Computed values

## a single Ru adatom on Ta(100)
transition-state theory on PBEsol with r2SCAN+rVV10's prefactor results
remark: the same calculation in r2SCAN+rVV10 missed its lab check on barriers; the prefactor is assumed, and may be tenfold off
rate per path of the adatom exchange mechanism with a surface-layer atom at 25 °C: 1.6e-25 s⁻¹
rate per path of the adatom exchange mechanism with a surface-layer atom at 100 °C: 4.9e-18 s⁻¹
rate per path of the adatom exchange mechanism with a surface-layer atom at 250 °C: 1.7e-09 s⁻¹
rate per path of the adatom exchange mechanism with a surface-layer atom at 400 °C: 9.5e-05 s⁻¹

## amorphous Al2O3 with 7.2 OH per nm², C atom (bonded to H, N and C; one of 2 alike) of intact adsorbed pyridine, coverage 0.90 per nm²
r2SCAN on r2SCAN+rVV10 geometries results
remark: one small patch, and a learned potential made the glass; the surface is metastable, as it has a lower form
net Bader charge of the carbon atom in the ground state: 0.43 e
spread of the C 1s initial-state shifts across like atoms (highest minus lowest): 0.06 eV

## TiAl (P4/mmm, no. 123), O bound to the Ti vacancy, O with 2 Al and 3 Ti neighbors
DFT-r2SCAN results
remark: run without spin, though r2SCAN would give the crystal moments; rough, from a coarse k-mesh
V$_{rel}$: -2.4 Å^3

## the gas-phase ion-pair formation e⁻ + ZnEtF → ZnF⁻ + C2H5⁺ + e⁻
PBE0-D3(BJ)//ωB97X-D3(BJ) results
remark: not checked against measurements
thermodynamic threshold (T = 0 K): 9.17 eV

## wurtzite AlN alloyed with B at 4.17% of the cation sites, (0001) thin film under +3% biaxial strain, one quasirandom Al$_{46}$B$_{2}$N$_{48}$ supercell, monodomain state
DFT-PBEsol results
remark: the same calculation in r2SCAN+rVV10 missed its lab check
out-of-plane d$_{33}$,f of a substrate-clamped film: 8.29 pm/V

## BH$_{2}$Br adsorbed on the Mo(110) surface
r2SCAN+rVV10//rev-vdW-DF2 results
remark: the same calculation in rev-vdW-DF2 missed its lab check; some starts fell apart, so it may be short-lived
adsorption energy (negative values indicate binding): -3.19 eV
ΔE$_{form}$ with BH$_{3}$, HBr and H$_{2}$ gases as the energy reference: -4.04 eV

## Tm-doped m-ZrO$_{2}$ (P21/c), 12.5 cat% Tm, with 3.12% compensating O vacancies, fully relaxed, single Zr$_{28}$Tm$_{4}$O$_{62}$ SQS
r2SCAN+rVV10 results
remark: not checked against measurements
pseudocubic short-axis length: 5.198 angstrom
b$_{pc}$ (a$_{pc}$ ≤ b$_{pc}$ ≤ c$_{pc}$): 5.211 angstrom
maximum pseudocubic lattice parameter: 5.356 angstrom

## amorphous In-Ga-Zn oxide (In:Ga:Zn = 10:1:1), O atom (bonded to 4 In; 3.83 Å from the defect) at interstitial H (charge -1; as a hydroxyl; nearest metals Ga at 2.4 Å, In at 2.8 Å, In at 3.0 Å, In at 3.1 Å and In at 3.1 Å)
DFT-r2SCAN results
remark: such values missed their lab check; a learned potential made the glass; metals trap two of the electrons, and in HSE06 such forms are almost never as stable as charge +1; includes a lasting rearrangement of the glass
NQCC C_Q for ¹⁷O: 2.29 MHz
asymmetry parameter of the nuclear quadrupole interaction: 0.73

## interstitial H atom near the interface of Al$_{2}$O$_{3}$ with Al$_{0.25}$Ga$_{0.75}$N(0001), amorphous Al$_{2}$O$_{3}$ side of interface 1, 3.8 Å in, Al$_{0.25}$Ga$_{0.75}$N Ga face (0001), bonds to 1 O when q = +1, to 2 Al when q = -1
DFT-HSE06 results
remark: one site in one model; its depth differs with its charge; this method missed its lab check; includes rebonding
ΔQ (+1/-1): 8.0 amu^½ Å

## I adatom on Si-terminated TaSi$_{2}$(10$\bar{1}$2)
rev-vdW-DF2 results
remark: this method missed its lab check on binding energies; the surface itself rearranges
ΔG$_{ads}$ (harmonic approximation, 200 °C, 10 Pa): -1.76 eV
ΔG$_{ads}$ (harmonic approximation, 300 °C, 10 Pa): -1.55 eV
ΔG$_{ads}$ (harmonic approximation, 400 °C, 10 Pa): -1.34 eV

## substrate-free Hf$_{0.5}$Zr$_{0.5}$O$_{2}$ film with a thickness of 8 cation layers, cut parallel to the (110) plane of the polar Pca21 crystal, polar along c, Hf and Zr ordered in alternate layers, after adsorption of 1 HF on each face of the 37 Å² cell
one-shot HSE06 on r2SCAN+rVV10 orbitals and geometries results
remark: this method missed its lab check; sensitive to the arrangement of H; the k-mesh can miss a band edge
IP (bulk VBM, average of both sides): 8.35 eV

## gas-phase reaction AlHMe2 → AlHMe + Me
CCSD(T)//PBE0-D3(BJ) results
remark: not checked against measurements
bond dissociation enthalpy at 298 K: 343.5 kJ mol⁻¹

## ZrCo$_{2}$Si$_{2}$ (I4/mmm, no. 139), (110) single crystal, transport along [1$\bar{1}$0], fully diffuse surface scattering (p = 0)
r2SCAN + a Boltzmann size-effect model results
remark: not checked against measurements; its bulk resistivity comes from a calculation that missed its lab check
resistivity of a 5 nm wide square wire at 295 K: 50.6 μΩ cm
resistivity of a 10 nm wide square wire at 295 K: 34.2 μΩ cm
resistivity of a 20 nm wide square wire at 295 K: 25.5 μΩ cm

## amorphous SiO$_{2}$ surface with an OH density of 4.1 nm⁻², tricarbonyl(trimethylenemethane)ruthenium adsorbed on a full inhibitor layer of HCOOH (bound by HCOOH + OH* → CHO2* + H2O; 4.1 per nm²), less one molecule per cell,, supercell area 1.45 nm², p$_{gas}$ = 10 Pa
transition-state theory on HSE06-D3(BJ)//r2SCAN+rVV10 results
remark: not checked against measurements; one patch of a glass that a learned potential made; the slab has a lower form; with estimated vibrations
log10(equilibrium coverage) of the molecularly adsorbed species at 250 °C, as a fraction of sites and with reactions neglected: -8.8

## low-density a-InGaZnO$_{4}$ model with ρ = 5.24 g·cm⁻³, O atom (bonded to 2 In and 1 Ga; 3.60 Å from the defect) at an O vacancy holding one H (charge +1; as H on metal; the missing O was bonded to 2 In and 2 Zn; nearest metals In at 2.2 Å, Zn at 2.3 Å, Zn at 3.2 Å, In at 3.3 Å and Ga at 3.5 Å)
HSE06 on r2SCAN geometries results
remark: such values missed their lab check; a learned potential made the glass; includes a lasting rearrangement of the glass
NQCC C_Q for ¹⁷O: 4.47 MHz

## TaHI$_{4}$* → TaI$_{4}$* + H* on the Al-terminated Al$_{3}$Ta(110) surface
harmonic transition-state theory on optB88-vdW//rev-vdW-DF2 results
remark: the same calculation in rev-vdW-DF2 missed its lab check on barriers
log10(k$_{1}$/s⁻¹), forward step, T = 200 °C: 7.9
log10(k$_{1}$/s⁻¹), forward step, T = 300 °C: 8.7
log10(k$_{1}$/s⁻¹), forward step, T = 400 °C: 9.3
log10 of the reverse reaction rate per site in s⁻¹ at unit coverages and 300 °C: 10.0